TiNbRuAl5 [P4/mmm] | DFT (PBEsol) (remark: without LO-TO splitting) | highest phonon wavenumber at q = 0 (without LO–TO splitting): 355 cm-1
cubic NbRhGe [F-43m] | DFT (PBEsol) | K0: 192 GPa